First-principles data

| Compound | Symmetry | Case | Functional | Result |
|---|---|---|---|---|
| P4S3Se3 | #8 | +1.2% biaxial strain in the (001) plane | PBE+D3(BJ) | atomic volume 20.2 Å³/atom |
| CsSrI3 (cesium strontium iodide) | #221 | - | PBEsol | VRH shear modulus G 6.57 GPa; polycrystalline Young's modulus (Hill) 17.17 GPa; stiffness matrix element C11 36.28 GPa; stiffness matrix element C12 4.06 GPa; stiffness matrix element C44 3.24 GPa |
| In3Al2BN6 | P31m | -0.5% uniaxial strain along [0001] | GLLB-SC | computed lowest direct band-gap energy E_dir 1.787 eV |
| CdZnSe2 | P3m1 | - | PBEsol+D3 | hole eff. mass (directional harmonic avg.) 0.243 m₀ |
| NaAlTe2 | I4/mcm | - | PBE | m_e* 0.30 m₀ |
| Ge4S5Se2Te | #8 | on the lattice of Sn4S5Se2Te | PBEsol | nearest-neighbor distance averaged over all atoms 2.500 Å; mean Ge-site bond distance (CN = 6) 2.592 Å |
| Fe4NiB2As | #140 | - | PBE | net magnetization 0.82 μ_B/atom |
| Ni2Pd | P-6m2 | - | PBE | density of states N(E) averaged over approximately E_F ± 0.2 eV 1.932 states/eV per atom; spin polarisation in the vicinity of the Fermi level -80.81 %; largest on-site spin moment 0.762 μ_B |
| In2PAs | #115 | +4.5% shear strain between [001] and [100] | r²SCAN | elastic strain energy 7.191 meV per atom; shear component of the stress tensor 1.892 GPa |
| LaRh3 | R-3m | at 9 GPa | PBEsol | density of states N(E) averaged over approximately E_F ± 0.4 eV 0.899 states/eV per atom |
| InGaAl2P4 | #160 | +0.75% biaxial strain in the (10-10) plane | r²SCAN | computed lowest direct band-gap energy E_dir 1.620 eV |
| inverse Heusler Mn2CoGe | F-43m | - | MACE-MPA-0 (machine-learned potential) | atomic volume 11.9 Å³/atom |